Crystal & Space group & System & Theory & Result \\
\hline
(11$\bar{2}$0) rhombohedral AsBrCrCu surface & #160 & film 7.4 angstroms in thickness & DFT-PBE & conduction band minimum below the vacuum level 4.44 eV \\
(110) tetragonal BrClLi$_2$ surface & #123 & film 5.3 angstroms in thickness & HSE06@PBE & calculated direct gap E$_g$,dir 6.543 eV \\